{"compound": "amorphous SiO₂ with a surface OH density of 4.1 nm⁻²", "system": "band of the antisymmetric Si-O stretch of OH bonded to Si (mixed with the bend of OH bonded to Si; one mode per cell) at the reacting site before the step O-H* + SiMe3Cl → O-SiMe3* + HCl, simulation cell of 1.5 nm²", "method": "DFT (PBEsol)", "remark": "not checked against measurements; one small patch, and a learned potential made the glass", "infrared intensity I⊥ (per cell, field perpendicular to the surface plane) [km/mol]": 22}